r2SCAN predicts that Si$_{3}$C [Pmn2$_{1}$] (-1.5% biaxial strain in the (100) plane) has a DOS near E$_{F}$ (about ±0.2 eV) of 0.052 states/eV per atom, an energy difference ΔE with respect to the unstrained lattice of 7.436 meV atom⁻¹ and a half-trace of the in-plane stress tensor (compression negative) of -5.476 GPa.
PBEsol predicts that GaSb$_{2}$O$_{4}$Br [P4/mmm] (on the lattice of InSb2O4Br) has an optical absorption threshold at 10 per micron of 2.708 eV, a reflectivity at 589 nm of 25.21 %, a refractive index at 589 nm of 3.014, an absorption index k at 589 nm of 0.091, a refractive index at 193 nm of 1.384 and an absorption index k at 193 nm of 1.722.
PBEsol gives Hg$_{6}$SSe$_{4}$Te [P3m1] a C$_{44}$ of 11.67 GPa, a ν$_{H}$ of 0.374, an isotropic aggregate V$_{P}$ of 2.926 km/s, a transverse sound velocity v$_{t}$ of the polycrystalline aggregate of 1.312 km/s and a Debye temperature from elastic constants of 143.1 K.
r2SCAN+D3(BJ)-ATM predicts that TiSnO$_{4}$ [I$\bar{4}$m2] has a formation energy from the elements of -2.54 eV atom⁻¹.
r2SCAN predicts that InSi$_{2}$ [R$\bar{3}$m] (on the lattice of InGa2) has a DOS near E$_{F}$ (about ±0.2 eV) of 0.444 states/eV per atom, an avg. Fermi velocity v$_{F}$ of 8.026 10⁵ m/s, a directionally averaged bare plasma frequency of 6.579 eV, a Drude plasma frequency for light polarized in the basal plane of 6.049 eV, a Drude plasma energy ħω_p along the c axis of 7.528 eV and a bulk resistivity × MFP, directional mean of 11.80 10⁻¹⁶ Ω m².
r2SCAN predicts that RbAuSeS [Pmc21] has a mass density of 5.753 g/cm3, a mean nearest-neighbour distance of 2.678 angstrom, a lattice parameter a of 3.630 angstrom, a b-axis lattice constant of 7.927 angstrom, a c lattice constant of 7.893 angstrom and an avg. distance from S to its 2 NNs of 2.389 angstrom.
PBEsol predicts that Hg$_{2}$Zn$_{3}$SSe$_{4}$ [R3m] (+3.6% biaxial strain in the (11-20) plane, other dimensions held) has a lowest zone-centre optic mode frequency (negative when imaginary) of 23.47 1/cm.
HSE06 predicts that ordered Sc$_{0.5}$Ga$_{0.5}$N [P3m1] (-1.5% uniaxial strain along [1-100]) has a cell volume per atom of 12.8 Å³/atom.
HSE06 predicts that TaVCN [P6$_{3}$mc] has a DOS near E$_{F}$ (about ±0.2 eV) of 0.288 states/eV per atom.
WC predicts that ZnAlAsS [R3m] (-3.6% biaxial strain in the (0001) plane, other dimensions held) has an energy difference ΔE with respect to the unstrained lattice of 32.22 meV atom⁻¹ and a half-trace of the in-plane stress tensor (compression negative) of -7.234 GPa.
PBEsol gives Lu$_{2}$InSn$_{3}$O$_{6}$ [C2/m] (-3% biaxial strain in the (010) plane) a cell volume per atom of 15.7 Å³/atom.
PBEsol gives BaCa$_{5}$HfO$_{8}$ [Immm] a conduction-band effective mass of 0.68 m₀.